DFT results

We ran r²SCAN on 4H-barium rhodate and found that its resistivity times mean free path along worst axis is 59.1 ×10⁻¹⁶ Ω m² and its spin polarisation of current is -100 %.

When LaRuIrP₂ (space group I4̄m2) is calculated with r²SCAN, the nearest neighbours (Ir–P) is 2.33 Å, the nearest neighbours (Ru–P) is 2.33 Å and the nearest neighbours (La–P) is 3.25 Å.

When KSrMnO₄ (space group P2₁2₁2₁) is calculated with HSE, the calculated band gap is 3.42 eV.

When MnSO4·4H2O (space group P21/c) is calculated with r2SCAN+U+rVV10, the mean Bader charge (Mn) is 1.63 e, the mean Bader charge (H) is 0.64 e, the mean Bader charge (S) is 4.07 e and the mean Bader charge (O) is -1.35 e.

We ran r²SCAN on BaEr₂S₄ (space group Pnma) and found that its bulk modulus is 67 GPa.

When LiUBr₂Cl₄ (space group C2) is calculated with r2SCAN+rVV10, the largest spin moment within a sphere is 1.11 μB.

We ran r²SCAN on Y₃CrAl₃Sn₂ (space group P6̄2m) and found that its resistivity times mean free path along worst axis is 41.2 ×10⁻¹⁶ Ω m².

We ran r2SCAN shifted to the HSE06 gap on LiSr₂CuP₂ (space group P6̄m2) and found that its calculated onset above band gap is 0.54 eV, its onset of direct absorption at 10 per μm is 2.65 eV, its direct absorption at 589 nm is 5.2 per μm and its efficiency of an ideal solar cell 0.5 μm thick by direct absorption is 18.1 %.

When BaYBO₄ (space group P2₁/m) is calculated with r²SCAN, the mean Bader basin volume (Ba) is 22.9 Å³, the mean Bader basin volume (Y) is 11.9 Å³, the mean Bader basin volume (B) is 1.2 Å³ and the mean Bader basin volume (O) is 13.5 Å³.

We ran r²SCAN on Cu₇Si (space group Fm3̄m) and found that its absorption of a small sphere in water (400 to 700 nm) is 20 μm²/μm³ and its absorption of a small sphere in water (700 to 1350 nm) is 2.3 μm²/μm³.

When potassium europium double molybdate (KEuMo₂O₈) (space group P1̄) is calculated with r²SCAN, the mean Bader charge (K) is 0.89 e, the mean Bader charge (Eu) is 2.21 e, the mean Bader charge (Mo) is 2.74 e and the mean Bader charge (O) is -1.07 e.

We ran r2SCAN+rVV10 on MgGaAlTe₄ (space group I4̄) and found that its hole mass (in the ab plane) is 0.96 m_e and its hole mass (along c) is 0.84 m_e.

When L10 MnGa (space group P4/mmm) is calculated with r²SCAN, the states at the Fermi level per eV per atom of its element (Mn 3d) is 0.42, the states at the Fermi level per eV per atom of its element (Ga 4s) is 0.008 and the states at the Fermi level per eV per atom of its element (Ga 4p) is 0.19.

We ran r2SCAN with spin–orbit coupling on Na₂HgThS₄ (space group P2/m) and found that its valence spin splitting is 0.00 meV, its valence spin splitting coefficient α is 0.00 eV Å, its conduction spin splitting is 0.00 meV and its conduction spin splitting coefficient α is 0.00 eV Å.

We ran r²SCAN on Ag2V3PoS6 (space group P-62m) and found that its electrons per atom (filled shells, Ag 4d) is 9.8, its band centre from the valence band top (filled shells, Ag 4d) is -4.05 eV, its electrons per atom (filled shells, V 3d) is 3.9, its band centre from the valence band top (filled shells, V 3d) is -2.47 eV, its electrons per atom (filled shells, Po 6p) is 4.1 and its band centre from the valence band top (filled shells, Po 6p) is -2.80 eV.

When Li₆Ir₂O₇ (space group P1̄) is calculated with r2SCAN shifted to the HSE06 gap, the refractive index at 589 nm (at 28° from b) is 1.89, the refractive index at 589 nm (at 45° from a) is 2.15 and the refractive index at 589 nm (at 46° from a) is 2.67.